Computed values

With DD-RSH-CAM, we obtain for iron on the zirconium site in t-zirconia (remark: this charge state isn't settled) a nearest-neighbour distance d<sub>NN</sub> of Fe (neighbour: O), charge -1 of 1.95 Å, a Fe dopant offset from the lattice site at q = -1 of 0.00 Å, a nearest-neighbour distance d<sub>NN</sub> of Fe (neighbour: O), charge -2 of 2.09 Å, a Fe dopant offset from the lattice site at q = -2 of 0.02 Å, a nearest-neighbour distance d<sub>NN</sub> of Fe (neighbour: O), charge -4 of 2.03 Å and a Fe dopant offset from the lattice site at q = -4 of 0.16 Å.